First-principles data

amorphous Ga-Zn mixed oxide with a molar Ga-to-Zn ratio of 1:2, O atom (bonded to 1 Ga and 3 Zn; 3.79 Å from the defect) at an O vacancy (charge +2; the missing O was bonded to 2 Ga and 2 Zn; nearest metals Zn at 2.1 Å, Ga at 2.5 Å, Ga at 2.6 Å, Ga at 2.6 Å and Zn at 2.7 Å); LAK on r2SCAN geometries (remark: such values missed their lab check; a learned potential made the glass); C_Q (e²qQ/h) of ¹⁷O: -1.80 MHz
amorphous Ga-Zn mixed oxide with a molar Ga-to-Zn ratio of 5:1, O atom (bonded to 2 Ga and 1 Zn at 1.82 to 2.06 Å), defect-free, quenched sample 7; r2SCAN with semicore states (remark: such values missed their lab check; a learned potential made the glass); C_Q (e²qQ/h) of ¹⁷O: 4.49 MHz